PBEsol gives a neutral Si vacancy (site 2 of 4) in TiSi2C3 (Cm) (48-atom cell) a computed energy gap between occupied and unoccupied states of 0.172 eV.